Calculated properties

When a C atom (in C12H34HfN4; bonded to 3 H and N; C-N 1.48 Å; one of 3 alike) of reacted Hf(NEtMe)4 (turned into C12H34HfN4 (with H2 from the slab, on O)) on α-cristobalite SiO2(101) with 4.9 single silanols per nm² (coverage 0.61 per nm²) is calculated with r²SCAN on r²SCAN+rVV10 geometries (remark: other products may be lower), the Bader charge of C (ground state) is 0.40 e, the Bader charge of C (with the core hole, counting its charge) is -0.79 e, the adsorbate's gain of Bader electrons with the core hole (which overstates the charge transfer) is 0.07 and the range of the initial-state C 1s shifts over the like atoms (highest less lowest) is 0.30 eV.
We ran HISS on nitrogen substituting for oxygen together with added fluorine near the amorphous Al$_2$O$_3$/amorphous InGaZnO$_4$ interface (0.2 Å into the amorphous InGaZnO4 from interface 1) (remark: one site in one model; shallow levels aren't counted; includes a wider rearrangement of the stack; its depth differs with its charge) and found that its stable charge with the Fermi level at the VBM of amorphous InGaZnO4 is 4 e and its stable charge with the Fermi level at the CBM of amorphous InGaZnO4 is -2 e.